Simulation summary

In2Ga2SbP3 in R3m by PET-MAD-S 1.6 (machine-learned potential) (remark: doubtful: the cell and its end members may not have kept one structure) => enthalpy of mixing ΔH_mix from the R3m end members InGaP2 and InGaSb2 74.54 meV per atom
rhombohedral InGaSbP in R3m by DFT (PBE) (remark: doubtful: the cell and its end members may not have kept one structure) => enthalpy of mixing ΔH_mix from the R3m end members InGaP2 and InGaSb2 6.148 meV per atom
In2Ga2Sb3P in R3m by SevenNet-l3i5 (machine-learned potential) (remark: doubtful: the cell and its end members may not have kept one structure) => enthalpy of mixing ΔH_mix from the R3m end members InGaP2 and InGaSb2 8.256 meV per atom